Simulation summary

r²SCAN+rVV10 on rescaled r²SCAN geometries gives O trapped at a vacancy of N in Ta4N5 in I4/m (the lowest of the inequivalent N sites, O next to 5 Ta and 1 N, including the vacancy's formation, O taken from O2 gas, removed N referred to the pure element) (remark: not checked against measurements) a heat of solution without zero-point correction of -1.41 eV and a heat of solution with the ZPE correction calculated in r2SCAN of -1.39 eV.